Calculated properties

With r²SCAN, we obtain for the (131) surface plane of LaCoGe2 (No. 63) (remark: on (131), with the saddle 0.10 eV below the gas) a dissociative adsorption barrier of gas-phase NH3 (r2SCAN) of 0.00 eV. With r²SCAN+rVV10, we obtain for La5As4Se (No. 71) a surface energy γ of the lowest-energy face in its most stable termination of 0.93 J/m^2 and a work function of the most stable termination of the lowest-energy surface of 3.02 eV. With r²SCAN, we obtain for Cd(OH)Cl (P-3m1) a density of 4.33 g/cc, a formation energy with respect to competing phases of 68 meV/atom and an atomization energy per atom of 3.10 eV/atom. Calculations on the (010) surface of Rb2SnP2 (Ibam) with r²SCAN yield a surface formation energy of 0.20 J/m^2. With r²SCAN, we obtain for the (211) surface plane of ordered Ge0.2Si0.8C (No. 82) (remark: may be polar) a surface formation energy of 3.56 J/m^2. With r²SCAN, we obtain for costibite CoSbS a formation enthalpy of -0.36 eV/atom. With r²SCAN, we obtain for Al14As3P11 (No. 143) an electronic contribution to the dielectric constant from r2SCAN of 7.56. Calculations on the (10-12) surface of Sc2Mg3Sn3 (P63/mcm) (slab: large) with learned potential, on a structure that it relaxed and DFT didn't yield a hydrogen adsorption energy predicted by a machine-learning interatomic potential on a structure optimised by the potential rather than by DFT of -0.41 eV, a nitrogen adsorption energy predicted by a machine-learning interatomic potential on a structure optimised by the potential rather than by DFT of -1.55 eV and an E_ads(H) − E_ads(N) from an MLIP (MLIP-relaxed structure, no DFT relaxation) of 1.15 eV. Calculations on Cu3NiTe8 (No. 148) with r²SCAN yield a net magnetization of 0.06 Bohr magnetons per atom. With r²SCAN+U, we obtain for NiTi11O24 (No. 65) a shear modulus of 119 GPa and an elastic modulus of 304 GPa. Calculations on HfSn3O8 (No. 10) with HSE06 yield a computed VBM–CBM gap of 3.44 eV. With r²SCAN, we obtain for the (001) surface of NaBa2Th2Os6Si6 (I4/mmm) a work function Φ of 2.55 eV. Calculations on the (101) surface of ZrAgH (P4/nmm) with r²SCAN yield a work function Φ of 4.03 eV. Calculations on NaGdGe38Se8S32 (No. 2) with r²SCAN (remark: the magnetic order is undecided) yield a net magnetization of 0.09 Bohr magnetons per atom. With r²SCAN, we obtain for HgTiO3 (No. 148) (remark: no self-trapped carrier was found) an energy gain on self-trapping of an excess electron of 0.00 eV. With r²SCAN, we obtain for Zr4Ru3Ag2 (No. 139) a formation enthalpy of -0.46 eV/atom.